First-principles data

Q: What does HISS give for an Al vacancy near the interface of SiO2 on the polar faces of Al0.25Ga0.75N (3.1 Å into the Al0.25Ga0.75N from interface 1, the metal face, (0001), of Al0.25Ga0.75N against SiO2, at a site bonded to 4 N) (remark: one site in one model; a metastable level in HSE06; the defect moves or rebonds away from this site; a broken-symmetry spin state; the same calculation in HSE06 missed its lab check)?
A: The defect transition level (+2/+1) above EV of Al0.25Ga0.75N is 0.23 eV.

Q: What does TASK give for a substitutional Ge on the site of a threefold Al with three N neighbours, near an interface of Si3N4 on polar Al0.25Ga0.75N (0.7 Å into Al0.25Ga0.75N from its metal-face (0001) plane, which forms interface 1 with Si3N4) (remark: one site in one model; one charge is only metastable; the same calculation in HSE06 missed its lab check)?
A: The defect transition level (0/-1) above EV of Al0.25Ga0.75N is 4.16 eV and the defect transition level (-1/-2) above EV of Al0.25Ga0.75N is 4.31 eV.

Q: What does HISS give for the Ga_Al centre near the interface of Al2O3-capped Al0.25Ga0.75N(0001) (Ga-face (0001) Al0.25Ga0.75N/a-Al2O3 interface 1, site 4.8 Å into the Al2O3, bonded to 4 O) (remark: one site in one model; the same calculation in HSE06 missed its lab check)?
A: The defect transition level (0/-2) above EV of Al0.25Ga0.75N is 4.32 eV.